Simulation summary

transition-state theory on optB88-vdW//r²SCAN+rVV10 run on bare Ru(0001), reaction HfCp(OMe)3 → Hf(C5H5)(OMe)2* + OMe* (HfCp(OMe)3 = (cyclopentadienyl)trimethoxohafnium), 1.01 nm² cell, gas at 10 Pa (remark: r2SCAN+rVV10 missed its lab check on sticking probabilities; with estimated vibrations) finished: log10 of the first-order rate constant for reaction of the adsorbed species, in s⁻¹, at 250 °C = 8.7
transition-state theory on optB88-vdW//r²SCAN+rVV10 run on hydroxylated m-ZrO2(-111) with 4.5 bridging OH/nm², reaction [C5H7O2]* + Ru(tmm)(CO)3 → [C5H7O2]Ru(tmm)(CO)2* + CO (Ru(tmm)(CO)3 = tricarbonyl(trimethylenemethane)ruthenium) at a full inhibitor layer of acetylacetone (enol) (bound by Hacac + OH* → C5H7O2* + H2O; 3.0 per nm²), less one molecule per cell,, 1.33 nm² cell, gas at 10 Pa (remark: not checked against measurements; from a constrained structure, not a true saddle; the reference layer relaxed to a lower form; with estimated vibrations) finished: log10 of the first-order rate constant for reaction of the adsorbed species, in s⁻¹, at 250 °C = -8.5
transition-state theory on rev-vdW-DF2//r²SCAN+rVV10 run on amorphous SiO2 with 4.1 OH per 100 Å² of surface, reaction O-[C3H9Si]* + InCp → O-In* + [C3H9Si]C5H5 (InCp = (cyclopentadienyl)indium) at a full inhibitor layer of (dimethylamino)trimethylsilane (bound by SiMe3(NMe2) + H* → SiC3H9* + C2H7N; 2.8 per nm²), 1.45 nm² cell, gas at 10 Pa (remark: not checked against measurements; one patch of a glass that a learned potential made; the slab has a lower form; with estimated vibrations) finished: log10 of the first-order rate constant for reaction of the adsorbed species, in s⁻¹, at 250 °C = -9.9
transition-state theory on rev-vdW-DF2//r²SCAN+rVV10 run on amorphous HfO2 with 6.7 OH per 100 Å² of surface, reaction O-H* + HfI4 → O-HfI3* + HI at a full inhibitor layer of butylphosphonic acid (bound by BuPO3H2 + OH* → PC4H10O3* + H2O; 3.3 per nm²), less one molecule per cell,, 1.19 nm² cell, gas at 10 Pa (remark: not checked against measurements; from a constrained structure, not a true saddle; one patch of a glass that a learned potential made; the products lie above the transition state; with estimated vibrations) finished: log10 of the first-order rate constant for reaction of the adsorbed species, in s⁻¹, at 250 °C = 3.8